BaMgTl₂Cl₆ (barium magnesium thallium chloride) (space group No. 148) (lattice parameters set to SrMgTl₂Cl₆ values) was studied in GGA-PBEsol, where its lowest optical phonon at the zone centre (negative if imaginary) equals 35.03 cm⁻¹, its mean electronic relative permittivity equals 3.550, its long-wavelength refractive index (mean over directions) equals 1.884 and its birefringence (extraordinary less ordinary index) equals -0.066.
Within GGA-PBEsol, Ir3PtGa4 (space group P4/mmm) is found to have a lowest optical phonon at the zone centre (negative if imaginary) of 27.56 cm⁻¹.
Within PET-OMAD-S (machine-learned potential), BePbS2 (space group C2/m) is found to have a lowest optical phonon at the zone centre (negative if imaginary) of -245.6 cm⁻¹.
A15 Mo3Al (space group Pm-3n) was studied in r2SCAN meta-GGA, where its lowest optical phonon at the zone centre (negative if imaginary) equals 163.0 cm⁻¹.